[optB88-vdW//rev-vdW-DF2] CCHCHCCHCO* → CHCCHCHC* + CO* on Rh(211) (remark: not checked against measurements): reaction energy relative to isolated adsorbed species, without coadsorbate interactions = -0.80 eV
[HSE06 ΔSCF on r2SCAN+rVV10 geometries] α-cristobalite SiO2 (101) with silanol number α_OH = 4.9 nm⁻² (single silanols), C atom (in C6H16MoN3; bonded to 3 H and N; one of 2 alike) of the adsorbed product of the step O-Mo(NtBu)2(NMe2)* → O-Mo(NtBu)(NMe2)(NH)* + Me2C=CH2 (earlier: Mo(NtBu)2(NMe2)2 binds at O-H and loses NMe2 as HNMe2), adsorbed at an areal density of 0.61/nm² (remark: not checked against measurements; the product may have lower forms): core-level C 1s binding-energy shift (relative to C bonded to 3 H and N in gaseous Mo(NtBu)2(NMe2)2) = 0.60 eV
[r2SCAN+rVV10] Zr replacing Ga at the 180° (10-10) DW in wurtzite-phase GaN, IDB* zigzag inversion boundary, net charge +1 on the defect, defect density on the wall 1 per 99 Å², wall moving as a whole flat front (remark: not checked against measurements): pristine-wall migration barrier for the same area of wall = 3.439 eV
[ωB97M-V/SMD//B3LYP-D4] the aqueous cleavage of the P-O bond of PH(O)(OCH2CH3)-OCH2CH3 by acid hydrolysis with H3O⁺, 3 further explicit waters, etchant at 1 mol/L, associative path (remark: this method missed its lab check; a structure keeps a stray imaginary mode; probably too high, as the hydronium must stay beside the bond): product complex (PC) electronic energy relative to infinitely separated reactants = -51.0 kJ mol⁻¹
[r2SCAN+rVV10] shorted PbTiO3 FeCAP (P4mm phase, (001) orientation) with RuO2-terminated SrRuO3(001) on both sides, 9 cation planes thick, ending in PbO, cubic perovskite SrRuO3 strained to fit the film, abrupt single-domain model, planes counted from the interface that the polarization points away from (remark: not checked against measurements): layer-resolved out-of-plane cation–anion polar shift (cation layer 1) = 0.14 angstrom, layer-resolved out-of-plane cation–anion polar shift (cation layer 2) = 0.09 angstrom, layer-resolved out-of-plane cation–anion polar shift (cation layer 3) = 0.13 angstrom, layer-resolved out-of-plane cation–anion polar shift (cation layer 4) = 0.11 angstrom, layer-resolved out-of-plane cation–anion polar shift (cation layer 5) = 0.12 angstrom, layer-resolved out-of-plane cation–anion polar shift (cation layer 6) = 0.11 angstrom
[ωB97X-D3(BJ)] gaseous ZrPhCl3⁻, doublet, anion of: trichloro(phenyl)zirconium: zero-point energy = 2.528 eV
[r2SCAN with HSE06 band edges] β-Si3N4 in P63/m, Re on Si's site (remark: spin-orbit coupling matters here, and is left out; less sure for a partly filled d or f shell; an unsure finite-size correction; the host's gap may be too narrow): transition level (3-/-) above E_v = 4.53 eV, transition level (3-/-) below E_c = 1.24 eV, transition level (4-/3-) above E_v = 4.80 eV, transition level (4-/3-) below E_c = 0.97 eV
[DFT (r2SCAN)] an N vacancy near the interface of Al2O3 on GaN(0001), 6.1 Å into the GaN from interface 2, the N face, (000-1), of GaN against Al2O3, at a site bonded to 4 Ga (remark: one site in one model; not converged with the cell's size; the same calculation in HSE06 missed its lab check): disproportionation energy U_eff for 2 D^q → D^(q+1) + D^(q−1), q = +2 = -0.24 eV
[LAK on r2SCAN geometries] amorphous InGaZnO4 of low density (5.24 g/cm³), O atom (bonded to 1 In and 2 Ga; 3.15 Å from the defect) at an O vacancy holding one H (charge -1; as H on metal; the missing O was bonded to 2 Ga and 2 Zn; nearest metals Ga at 1.8 Å, Zn at 2.5 Å, Ga at 2.9 Å, In at 3.3 Å and Zn at 3.5 Å) (remark: such values missed their lab check; a learned potential made the glass; it may ionize in a larger cell; metals trap two of the electrons, and in HSE06 such forms are almost never as stable as charge +1; includes a lasting rearrangement of the glass): nuclear quadrupole coupling constant C_Q of ¹⁷O = 4.82 MHz
[DFT (r2SCAN)] Σ3 (112)[1-10] symmetric tilt CSL boundary in CsCl-type NiAl with Ni substituted by Co, Ni-site substitution at the site of greatest compression, GB area per solute 0.80 nm² (remark: not checked against measurements): solute segregation energy, referenced to a substitutional site in bulk NiAl (negative values favour segregation) = -0.04 eV
[PBE0-D3(BJ)] gaseous TaPhF4: permanent electric dipole moment = 3.02 D, E(HOMO) = -7.92 eV, calculated ε_LUMO − ε_HOMO = 5.63 eV, zero-point correction = 262.1 kJ mol⁻¹, standard absolute molar entropy, 298 K = 441 J/(mol K), harmonic wavenumber of the most intense infrared absorption = 647 cm-1
[RPBE] Si substituting for Mo at the coincidence interface of tetragonal MoSi2(110) with β-Si3N4(0001), Γ = 1/0.53 nm⁻² (antisite atoms), 3:1 surface-cell registry, azimuthal rotation 29.9°, Si3N4 strained 3.1% and 2.8% (remark: not checked against measurements; an idealized interface, with no sites tried inside the Si3N4; the two sides sheared, so it depends on the coverage): segregation energy at the most stable site, relative to a substitutional site in bulk MoSi2 (negative = favorable segregation) = -4.22 eV
[hybrid DFT (HSE06)] polar orthorhombic (Pca21) Hf0.5Zr0.5O2 with Al on 12.5% of the cation sites and F on 6.25% of the anion sites, stress-free, one quasi-random Hf14Zr14Al4O60F4 cell, single domain, axis 1 the long one and 3 along the polarization as counted from fluorite (remark: not checked against measurements; a more distorted form of the stress-free polar phase is lower): effective piezoelectric coefficient d33,f of a clamped film along c = -6.27 pm/V
[RPBE//rev-vdW-DF2] CCHCH2CHCCH2CH2CHO + O → CCHCH2CCCH2CH2CHO + OH reaction with all species adsorbed on Ru(0001) (remark: not checked against measurements): reaction energy relative to isolated adsorbed species, without coadsorbate interactions = -0.10 eV
[B2GP-PLYP-D3(BJ)//ωB97X-D3(BJ)] gas-phase dissociative ionization e⁻ + Ti(SiH3)(OMe)3 → Ti(OMe)3 + SiH3⁺ + 2 e⁻ (remark: not checked against measurements): reaction threshold energy from thermochemistry at 0 K = 10.20 eV
[DFT-PBEsol] bixbyite In2O3 in Ia-3, interstitial F, charge -1: on-site force constant of F along the softest direction = 4.8 eV/Å², F self-force constant in the principal direction of intermediate stiffness = 10.6 eV/Å², largest eigenvalue of the on-site force-constant matrix of F = 10.6 eV/Å²
[ωB97M-V/C-PCM//B3LYP-D4] H3O⁺-mediated acid hydrolysis of Si(OH)2F-F at the silicon–fluorine bond in aqueous media, 3 additional explicit water molecules, 1 M etchant, associative mechanism (remark: this method missed its lab check; the change with temperature is unreliable; probably too high, as the hydronium must stay beside the bond): lg(k/s⁻¹) per bond from Eyring theory at 80 °C and c(etchant) = 1 mol/L = -6.1, lg(k/s⁻¹) per bond from Eyring theory at 160 °C and c(etchant) = 1 mol/L = -4.7
[DFT (r2SCAN)] H_O in an amorphous-HfO2 stack with Ti3AlC(001) electrodes on both sides, interface #1, 1.8 Å from the electrode's outermost atomic layer, first shell of 1 Al and 2 Hf, 7.2×10¹³/cm² (remark: one site in one model): defect-induced gain in Bader electrons of the electrode = 0.41, H–Al bond length, the shortest bond of the H atom = 1.92 angstrom, Bader charge on H = -0.79 e
[r2SCAN with spin–orbit coupling + Boltzmann transport with a constant mean free path] BaMg2Sn2 in P4/nmm, no. 129, r2SCAN-relaxed structure (remark: not checked against measurements): transverse ordinary magnetoresistance Δρ/ρ_0 (three-axis mean, B × mean free path = 100 T·nm) = 3.0 %, transverse ordinary magnetoresistance Δρ/ρ_0 (three-axis mean, B × mean free path = 1000 T·nm) = 120 %, orbital Δρ/ρ (B ∥ I, three-axis average, Bℓ = 100 T nm) = 0.35 %, orbital Δρ/ρ (B ∥ I, three-axis average, Bℓ = 1000 T nm) = 4.5 %
[a collision-limit estimate on ωB97M(2)//PBE0-D3(BJ)] the gas-phase reaction La(thd)3 → La(thd)2 + thd, thd: 2,2,6,6-tetramethyl-3,5-heptanedionato (remark: not checked against measurements; the functionals disagree widely): maximum possible log10 k∞ at 200 °C, k∞ in s⁻¹ = -36.6, maximum possible log10 k∞ at 300 °C, k∞ in s⁻¹ = -26.3, maximum possible log10 k∞ at 400 °C, k∞ in s⁻¹ = -19.1
[PBE0-D3(BJ)//ωB97X-D3(BJ)] the gas-phase dissociative electron attachment e⁻ + Nb(NMe2) → Nb + NMe2⁻ (remark: not checked against measurements): reaction threshold energy from thermochemistry at 0 K = 2.98 eV
[DFT (r2SCAN)] AlAs in F-43m, in tension along [100], other stresses relaxed (remark: on a k-mesh that may miss the band edges): calculated band-gap energy at 12.5% tensile elongation = 1.34 eV, calculated band-gap energy at 15% tensile elongation = 1.24 eV, calculated band-gap energy at 17.5% tensile elongation = 0.97 eV, calculated band-gap energy at 20% tensile elongation = 0.63 eV, calculated band-gap energy at 22.5% tensile elongation = 0.28 eV, calculated band-gap energy at 25% tensile elongation = 0.00 eV
[r2SCAN with spin–orbit coupling + Boltzmann transport with a constant mean free path] SrNiGe2 in Cmcm, no. 63, relaxed using the r2SCAN functional, c the shortest axis and b the longest (remark: not checked against measurements): transverse ordinary magnetoresistance Δρ/ρ_0 (three-axis mean, B × mean free path = 100 T·nm) = 1.8 %, transverse ordinary magnetoresistance Δρ/ρ_0 (three-axis mean, B × mean free path = 1000 T·nm) = 51 %, orbital Δρ/ρ (B ∥ I, three-axis average, Bℓ = 100 T nm) = 0.78 %, orbital Δρ/ρ (B ∥ I, three-axis average, Bℓ = 1000 T nm) = 17 %
[DFT (r2SCAN)] amorphous In-Ga-Zn oxide (In:Ga:Zn = 3:1:2), O atom (bonded to 1 In, 1 Ga and 2 Zn; to 1 In, 1 Ga and 1 Zn without the defect; 2.76 Å from the defect) at interstitial H (charge +1; as a hydroxyl; nearest metals Zn at 2.3 Å, Zn at 2.4 Å, In at 2.6 Å, In at 2.6 Å and In at 2.8 Å) (remark: not checked against measurements; a learned potential made the glass; without the cell's charged background, about 0.2 eV higher per unit of positive charge; with the core hole its sign may differ): O 1s XPS binding energy shift (initial-state approximation) referenced to the mean of all O sites in the defect-free film = -0.16 eV, defect-induced initial-state shift in the O 1s binding energy of the same atom = -0.23 eV